DFT results

Formula & System & Method & Remark & Result \\
\hline
a shorted capacitor of polar (Pca21) Hf0.5Zr0.5O2 (111) between Ru(0001) electrodes & 6 cation planes thick, ordered alloy, hcp Ru strained to fit the film, abrupt single-domain model, polarization counted from cubic fluorite, with 1 O removed for each outermost cation at its top interface, polarized toward the top interface & RPBE on r²SCAN+rVV10 geometries & not checked against measurements & shift of the top interface's electron barrier from the stoichiometric interface's -0.53 eV \\
I-doped ZnO (P63mc, 2.78% of O sites substituted, 1.2×10²¹ cm⁻³) & periodic dopants in the neutral charge state, lattice vectors of the r2SCAN-relaxed undoped host, spin-orbit effects omitted & r2SCAN & not checked against measurements & Fermi level above the conduction band edge 1.209 eV \\